Calculated properties

[r2SCAN+rVV10] clean Ru(0001), S atom (bonded to H and C, and to 2 Ru of the surface) of intact adsorbed PhSH, coverage 0.99 × 10¹⁴ cm⁻² (remark: at best metastable, as a reacted form is lower): r(S-H) = 1.38 Å, r(S-C) = 1.79 Å, S(adsorbate)-Ru(surface) bond distance = 2.35 Å, perpendicular height above the outermost heavy atom of the adsorbate-free substrate = 1.9 Å
[r2SCAN+rVV10] amorphous HfO2 with 6.7 OH per nm², S atom (bonded to H and C, and to Hf of the surface) of intact adsorbed MeSH, coverage 0.84 per nm² (remark: one small patch, and a learned potential made the glass): r(S-H) = 1.35 Å, r(S-C) = 1.81 Å, S(adsorbate)-Hf(surface) bond distance = 2.96 Å, perpendicular height above the outermost heavy atom of the adsorbate-free substrate = -1.1 Å
[r2SCAN+rVV10] pristine p(2×2)-reconstructed Si(100) with buckled dimers, S atom (bonded to H and C, and to Si of the surface) of intact adsorbed MeSH, coverage 0.85 × 10¹⁴ cm⁻² (remark: at best metastable, as a reacted form is lower): r(S-H) = 1.37 Å, r(S-C) = 1.81 Å, S(adsorbate)-Si(surface) bond distance = 2.31 Å, perpendicular height above the outermost heavy atom of the adsorbate-free substrate = 1.7 Å
[r2SCAN+rVV10] bare RuAl(110), S atom (bonded to 2 H, and to 2 Ru of the surface) of intact adsorbed H2S, coverage 1.00 per nm² (remark: at best metastable, as a reacted form is lower): r(S-H) = 1.36 Å, S(adsorbate)-Ru(surface) bond distance = 2.31 Å, perpendicular height above the outermost heavy atom of the adsorbate-free substrate = 1.9 Å
[r2SCAN+rVV10] bare TiN(100) surface, S atom (bonded to H and C, and to Ti of the surface) of intact adsorbed EtSH, coverage 0.86 × 10¹⁴ cm⁻²: r(S-H) = 1.35 Å, r(S-C) = 1.83 Å, S(adsorbate)-Ti(surface) bond distance = 2.68 Å, perpendicular height above the outermost heavy atom of the adsorbate-free substrate = 2.6 Å
[r2SCAN+rVV10] zinc-blende ZnS(110), with one H2S for each top Zn, a third of them split into SH and H, surface S atom (bonded to H and Zn, and to Hf of the adsorbate; accepting an H bond from S, donating an H bond to S; level with the adsorbate-free surface's top heavy atom) beside the adsorbed product of the step S-H* + Hf(NMe2)4 → S-Hf(NMe2)3* + HNMe2, coverage 0.82 × 10¹⁴ cm⁻² (remark: the surface is metastable, as it has a lower form; the product may have lower forms): r(S-H) = 1.36 Å, r(S-Zn) = 2.31 Å, S–Hf bond length to the adsorbate = 2.72 Å, H···acceptor distance of the hydrogen bond accepted from S = 2.68 Å, H···acceptor distance of the hydrogen bond donated to S = 2.33 Å
[r2SCAN+rVV10] bare CoSi2(111), ending in a Si-Co-Si trilayer, S atom (bonded to H and C, and to Co of the surface) of intact adsorbed EtSH, coverage 0.91 per nm²: r(S-H) = 1.36 Å, r(S-C) = 1.84 Å, S(adsorbate)-Co(surface) bond distance = 2.23 Å, perpendicular height above the outermost heavy atom of the adsorbate-free substrate = 1.9 Å
[r2SCAN+rVV10] gaseous methanethiol (MeSH), S atom (bonded to H and C), one molecule in free space: r(S-H) = 1.34 Å, r(S-C) = 1.81 Å
[r2SCAN+rVV10] amorphous SiO₂ with a surface OH density of 4.1 nm⁻², S atom (in a molecule with no bond to the surface; bonded to H and C; accepting 2 H bonds from O) of intact adsorbed HexSH, coverage 0.69 × 10¹⁴ cm⁻² (remark: one small patch, and a learned potential made the glass; the surface is metastable, as it has a lower form): r(S-H) = 1.34 Å, r(S-C) = 1.83 Å, length of the shortest hydrogen bond accepted from O (H to acceptor) = 2.22 Å, perpendicular height above the outermost heavy atom of the adsorbate-free substrate = -0.3 Å
[r2SCAN+rVV10] clean Cu(111), S atom (bonded to H and C, and to Cu of the surface) of intact adsorbed MeSH, coverage 1.14 × 10¹⁴ cm⁻²: r(S-H) = 1.35 Å, r(S-C) = 1.82 Å, S(adsorbate)-Cu(surface) bond distance = 2.31 Å, perpendicular height above the outermost heavy atom of the adsorbate-free substrate = 2.4 Å
[r2SCAN+rVV10] bare a-InGaZnO₄ surface, S atom (bonded to H and C, and to Ga of the surface) of intact adsorbed EtSH, coverage 0.86 × 10¹⁴ cm⁻² (remark: one small patch, and a learned potential made the glass; at best metastable, as a reacted form is lower): r(S-H) = 1.35 Å, r(S-C) = 1.84 Å, S(adsorbate)-Ga(surface) bond distance = 2.56 Å, perpendicular height above the outermost heavy atom of the adsorbate-free substrate = -0.3 Å